Calculated properties

* Ir1 Ni3 (space group Pm-3m): PBEsol+DMFT largest lasting moment of a d shell in the paramagnet 0.177 μB, largest instantaneous moment of a d shell 1.065 μB, mass enhancement of the quasiparticles 1.508
* Mg1 Zr3 (space group I4/mmm), +1.5% biaxial strain in (001), no Poisson relaxation: EAM (force field) (remark: without LO-TO splitting) highest zone-center phonon frequency 284 cm⁻¹
* V4NiZn (space group P4/mmm): BEEF-vdW density of states within about 0.2 eV of the Fermi level 1.038 states/eV per atom
* ordered GaP0.75Sb0.25 (space group P3m1): r2SCAN formation energy -0.37 eV per atom